Computed values

Formula & Space group & System & Functional & Remark & Result \\
\hline
SrMnO(BO$_{3}$) & No. 62 & at 600 K & r²SCAN+U & - & lattice thermal conductivity (a) 1.5 W/(m K); lattice thermal conductivity (b) 2.3 W/(m K); lattice thermal conductivity (c) 1.8 W/(m K) \\
Ni2Ge & Pnma & at 600 K & r2SCAN meta-GGA & metallic, and in good metals electrons carry most of the heat; by r2SCAN, their part is 33 W/(m K) at 300 K; the lattice part leaves out scattering by electrons, so may be too high & lattice thermal conductivity (a) 1.2 W/(m K); lattice thermal conductivity (b) 1.6 W/(m K); lattice thermal conductivity (c) 1.5 W/(m K) \\
MnHfF$_{6}$ (manganese hafnium fluoride) & No. 148 & at 300 K & r²SCAN+U & - & lattice thermal conductivity (a) 1.7 W/(m K); lattice thermal conductivity (b) 1.7 W/(m K); lattice thermal conductivity (c) 1.9 W/(m K) \\
LiAg$_{3}$O$_{2}$ (lithium silver oxide) & No. 72 & at 300 K & r2SCAN meta-GGA & - & lattice thermal conductivity (a) 1.7 W/(m K); lattice thermal conductivity (b) 1.7 W/(m K); lattice thermal conductivity (c) 4.2 W/(m K) \\
Mg(HSeO$_{3}$)$_{2}$ & No. 14 & at 300 K & r2SCAN meta-GGA & - & lattice thermal conductivity 3.0 W/(m K); isotopically pure lattice thermal conductivity 3.1 W/(m K); lattice thermal conductivity in 100 nm grains 2.4 W/(m K); lattice thermal diffusivity 1.4 mm²/s; isochoric heat capacity 2.21 MJ/(m³ K); heat capacity weighted anharmonic linewidth percent of frequency 3.2 \\
Ba$_{2}$IrO$_{4}$ (barium iridium oxide) & No. 142 & at 300 K & r2SCAN meta-GGA & metallic, and in good metals electrons carry most of the heat; the lattice part leaves out scattering by electrons, so may be too high & lattice thermal conductivity (a) 3.2 W/(m K); lattice thermal conductivity (b) 3.2 W/(m K); lattice thermal conductivity (c) 1.8 W/(m K) \\
Sr3P3N7 & P2/c & at 300 K & r2SCAN meta-GGA & - & lattice thermal conductivity 4.9 W/(m K); isotopically pure lattice thermal conductivity 4.9 W/(m K); lattice thermal conductivity in 100 nm grains 3.3 W/(m K); lattice thermal diffusivity 2.4 mm²/s; isochoric heat capacity 2.01 MJ/(m³ K); heat capacity weighted anharmonic linewidth percent of frequency 1.3 \\
Ti3SnO8 & P2 & at 300 K & r2SCAN meta-GGA & - & lattice thermal conductivity 7.8 W/(m K); isotopically pure lattice thermal conductivity 7.8 W/(m K); lattice thermal conductivity in 100 nm grains 5.3 W/(m K); lattice thermal diffusivity 2.7 mm²/s; isochoric heat capacity 2.87 MJ/(m³ K); heat capacity weighted anharmonic linewidth percent of frequency 2.2 \\
BaIn$_{2}$Te$_{2}$Se$_{2}$ & No. 66 & at 300 K & r²SCAN+rVV10 & - & lattice thermal conductivity (a) 2.0 W/(m K); lattice thermal conductivity (b) 1.2 W/(m K); lattice thermal conductivity (c) 1.1 W/(m K) \\
Er$_{3}$O$_{2}$F$_{5}$ & No. 62 & at 600 K & r2SCAN meta-GGA & - & lattice thermal conductivity 1.5 W/(m K); isotopically pure lattice thermal conductivity 1.5 W/(m K); lattice thermal conductivity in 100 nm grains 1.4 W/(m K); lattice thermal diffusivity 0.47 mm²/s; isochoric heat capacity 3.18 MJ/(m³ K); heat capacity weighted anharmonic linewidth percent of frequency 6.4 \\
ZrSnO$_{4}$ (zirconium tin oxide) & No. 15 & at 600 K & r2SCAN meta-GGA & - & lattice thermal conductivity (a) 4.2 W/(m K); lattice thermal conductivity (b) 2.7 W/(m K); lattice thermal conductivity (c) 3.7 W/(m K) \\
ZnCrRhO$_{4}$ (zinc chromium rhodium oxide) & No. 74 & at 600 K & r²SCAN+U & - & lattice thermal conductivity (a) 20 W/(m K); lattice thermal conductivity (b) 23 W/(m K); lattice thermal conductivity (c) 20 W/(m K) \\
Ca2RhSnO6 & P21/c & at 600 K & r2SCAN meta-GGA & - & lattice thermal conductivity 3.7 W/(m K); isotopically pure lattice thermal conductivity 3.7 W/(m K); lattice thermal conductivity in 100 nm grains 3.1 W/(m K); lattice thermal diffusivity 1.1 mm²/s; isochoric heat capacity 3.27 MJ/(m³ K); heat capacity weighted anharmonic linewidth percent of frequency 3.7 \\
Na$_{2}$HgO$_{2}$ (sodium mercury oxide) & No. 139 & at 300 K & r2SCAN meta-GGA & - & lattice thermal conductivity 6.2 W/(m K); isotopically pure lattice thermal conductivity 6.2 W/(m K); lattice thermal conductivity in 100 nm grains 4.4 W/(m K); lattice thermal diffusivity 2.6 mm²/s; isochoric heat capacity 2.36 MJ/(m³ K); heat capacity weighted anharmonic linewidth percent of frequency 3.0 \\
Mg$_{3}$MnO$_{4}$ (magnesium manganese oxide) & No. 47 & at 300 K & r²SCAN+U & - & lattice thermal conductivity (a) 22 W/(m K); lattice thermal conductivity (b) 18 W/(m K); lattice thermal conductivity (c) 17 W/(m K) \\
KYS$_{2}$ (potassium yttrium sulfide) & No. 166 & at 600 K & r²SCAN+rVV10 & - & lattice thermal conductivity (a) 3.2 W/(m K); lattice thermal conductivity (b) 3.2 W/(m K); lattice thermal conductivity (c) 1.7 W/(m K) \\